| crystal | space group | functional | electric field gradient (EFG) V_zz at nitrogen nuclei [×10²¹ V/m²] | asymmetry parameter of the electric field gradient at N | N NQCC (absolute value) [MHz] | highest N NQR frequency [MHz] | electric field gradient (EFG) V_zz at hydrogen nuclei [×10²¹ V/m²] | asymmetry parameter of the electric field gradient at H |
|---|---|---|---|---|---|---|---|---|
| rhombohedral Sr4N2HI | #166 | r²SCAN | 1.21 | 0.00 | 0.596 | 0.447 | 0.01 | 0.00 |